{"compound": "CuGaSiSe₄", "space_group": "#82", "system": "neutral Cu-site vacancy (V_Cu), 35-atom cell, from the pure elements", "method": "SevenNet-0 (machine-learned potential)", "energy of formation [eV]": 0.34}
{"compound": "Ti₉VSi₆", "space_group": "#149", "system": "neutral Ti-site vacancy (v_Ti) (site 2 of 4), 32-atom cell, from the pure elements", "method": "HSE06", "remark": "doubtful: it includes the strain energy of another functional's geometry", "energy of formation [eV]": 3.00}
{"compound": "BaPd₂Al₅", "space_group": "#71", "system": "neutral Pd-site vacancy (V_Pd), 32-atom cell, from the pure elements", "method": "PBEsol", "energy of formation [eV]": 2.69}
{"compound": "ordered In₀.₆Al₀.₄N", "space_group": "#119", "system": "neutral N-site vacancy (V_N) (site 2 of 3), 50-atom cell, from the pure elements", "method": "PET-OMat-S (machine-learned potential)", "energy of formation [eV]": 1.99}